{"compound": "bcc W(110) after random deposition of 4.4 O atoms/nm² and subsequent annealing", "system": "mean of 2 realizations, slab cross-section 114 Å²", "method": "r²SCAN", "mean W-O bond length between added atoms and substrate [Å]": 2.05}
{"compound": "WO3-capped bcc W(100), thin cap generated by melt-quench", "system": "film areal density 45×10¹⁴ cm⁻², averaged over 2 structural models, A = 161 Å²", "method": "r²SCAN", "remark": "a learned potential made the layer; the bare face reconstructs in this cell", "mean W-O bond length between added atoms and substrate [Å]": 2.08, "average adsorbate–substrate W–W bond length [Å]": 2.91}